First-principles data

| Formula | Space group | System | Functional | Remark | Result |
|---|---|---|---|---|---|
| hexagonal lanthanum sesquioxide | - | (v(La)–Y(La)) defect complex, charge -3, atom: Y with 5 O at 2.19 to 2.50 Å, part of the defect | HSE06 ΔSCF on r²SCAN geometries | such values missed their lab check, which had only other elements | core-level Y 3d binding-energy shift (relative to Y on La's site at charge 0) -0.53 eV |
| alpha-quartz GeO2 | P3121 | P on Ge's site next to Y on Ge's site, charge 0, atom: Y with 4 O at 2.08 to 2.20 Å, part of the defect | r²SCAN ΔSCF | such values missed their lab check, which had only other elements | core-level Y 3d binding-energy shift (relative to Y on Ge's site at charge -1) 0.95 eV; initial-state part of the Y 3d shift (relative to Y on Ge's site at charge -1) 0.90 eV; final-state (screening) part of the Y 3d shift (relative to Y on Ge's site at charge -1) 0.05 eV |
| alpha-Al2O3 | R-3c | Si on Al's site next to Y on Al's site, charge -1, atom: Y with 6 O at 2.15 to 2.22 Å and 1 Si at 2.61 Å, part of the defect | r²SCAN ΔSCF | such values missed their lab check, which had only other elements | core-level Y 3d binding-energy shift (relative to Y on Al's site at charge 0) -2.30 eV; initial-state part of the Y 3d shift (relative to Y on Al's site at charge 0) -1.98 eV; final-state (screening) part of the Y 3d shift (relative to Y on Al's site at charge 0) -0.32 eV |